one NH3 molecule on free-standing monolayer h-BN with a ten-atom hole (two fused rings) whose 8 rim atoms each carry one H, the relaxed defect's two sides differ, and one is called the upper; RPBE-D3(0) on r2SCAN+rVV10 geometries (remark: r2SCAN+rVV10 missed its lab check on the few such cases measured; a lower path may be missing; partly strain, at r2SCAN+rVV10's lattice constant); barrier to pass through the sheet from its physisorption well on the upper side: 0.155 eV